{"compound": "AlN", "system": "substitutional Ti impurity at the Al site neighboring a substitutional Zr impurity at the Al site, charge 0, spin 1, about Cs symmetry, nucleus: Ti with 4 N at 1.99 to 2.10 Å, part of the defect and with the most spin", "method": "r2SCAN on HSE06 geometries", "remark": "transition-metal guests' couplings missed their lab check; the ground state is unsure; the orbital term is left out, and may be large; in a test radical the isotropic part was over 25% off the all-electron value", "⁴⁷Ti anisotropic hyperfine coupling b (A∥ = a + 2b) [MHz]": -3.81}